First-principles data

We ran PBE0-D3(BJ)/SMD//B3LYP-D4 on the aqueous cleavage of the Si-Sb bond of SiH2(OH)-SbH2 (a cluster model of antimony-doped silicon) by water (adduct-free direct route in pure H₂O, 3 explicit waters in addition to the reactants) (remark: this method missed its lab check) and found that its Δ‡G at 25 °C (greatest increase from the reactants or any preceding local minimum) is 60.4 kJ mol⁻¹ and its log10 k (Eyring, per bond, k in s⁻¹, 25 °C, pure water) is 2.2.
We ran r²SCAN-D4/SMD//B3LYP-D4 on the hydrolysis of the Ge–H bond in the germanium cluster model GeH(GeH$_{3}$)$_{2}$–H in aqueous solution (adduct-free direct route in pure H₂O, 2 explicit waters in addition to the reactants) (remark: this method missed its lab check; ωB97M-V's barriers for Ge and SiGe are far above those from measured etch rates) and found that its Δ‡G at 25 °C (greatest increase from the reactants or any preceding local minimum) is 203.9 kJ mol⁻¹ and its log10 k (Eyring, per bond, k in s⁻¹, 25 °C, pure water) is -22.9.